r2SCAN+rVV10 run on Si0.5Ge0.5(100)-(2×1):H (one H per dimer atom), etch step (*Ge)(*Si)(*SiH)Ge(OH) + H2O(g) + H2O(g) → (*Si)(*SiH)Ge(OH)2 + *GeH + H2O(g) (H2O breaking the Ge-Ge back bond, with a second H2O as the proton's relay), Ge centre, starting bond lengths Ge–O 1.81 Å, Ge–Si 2.40 Å, Ge–Si 2.47 Å, Ge–Ge 2.45 Å, 2.45 Å bond cleaved, surface area per cell 1.22 nm² (remark: its k-points omit Γ, so the gap may be too wide; one random arrangement of the alloy) finished: lowest unoccupied level of the slab (after the step, with any gaseous product gone, relative to vacuum) = -3.43 eV